Simulation summary

| formula | system | theory | remark | result |
|---|---|---|---|---|
| amorphous In-Ga-Zn-O (In:Ga:Zn = 1:4:1) | Ga atom (bonded to 4 O; 3.75 Å from the defect) at an O vacancy holding one H (charge +1; as H on metal; the missing O was bonded to 1 In, 2 Ga and 1 Zn; nearest metals Ga at 1.8 Å, In at 2.3 Å, Ga at 2.8 Å, Zn at 2.9 Å and Zn at 3.2 Å) | LAK on r²SCAN geometries | such values missed their lab check; a learned potential made the glass | C_Q (e²qQ/h) of ⁷¹Ga -5.4 MHz |
| a-InGaZnO4 (cooling rate 3 K/ps) | Ga atom (bonded to 4 O at 1.82 to 1.86 Å) (the 3rd highest in coupling of 3 such), defect-free, melt-quenched sample 6 | DFT-r2SCAN | such values missed their lab check; a learned potential made the glass | C_Q (e²qQ/h) of ⁷¹Ga -8.3 MHz; electric-field-gradient (EFG) asymmetry η 0.59 |
| amorphous In-Ga-Zn-O (In:Ga:Zn = 3:2:1) | Ga atom (bonded to 4 O; 1.73 Å from the defect) at an O vacancy (charge +2; the missing O was bonded to 1 In and 2 Ga; nearest metals Ga at 1.7 Å, In at 2.3 Å, Ga at 2.9 Å, Ga at 3.0 Å and In at 3.5 Å) | LAK on r²SCAN geometries | such values missed their lab check; a learned potential made the glass | C_Q (e²qQ/h) of ⁷¹Ga -8.8 MHz |
| amorphous In-Ga-Zn-O (In:Ga:Zn = 10:1:1) | Ga atom (bonded to 4 O; 3.73 Å from the defect) at interstitial H (charge -1; as H on metal; nearest metals In at 1.8 Å, Ga at 2.3 Å, In at 2.9 Å, In at 2.9 Å and In at 3.7 Å) | DFT-r2SCAN | such values missed their lab check; a learned potential made the glass; usually not the lowest form at this charge | C_Q (e²qQ/h) of ⁷¹Ga 16.3 MHz; electric-field-gradient (EFG) asymmetry η 0.48 |